First-principles data

compound; system; theory; remark; reaction energy (to the separated products, at the best site found) [eV]
OH-covered a-InGaZnO4 with 6.9 OH nm⁻²; "reaction O-H* + O-GaMe2* → (O)2GaMe* + CH4 (later ligand exchange; following O-H* + GaMe3 → O-GaMe2* + CH4; the grafted Ga is bonded to two O of the surface), 1.16 nm² cell"; RPBE//r2SCAN+rVV10; "not checked against measurements; one patch of a glass that a learned potential made"; -0.24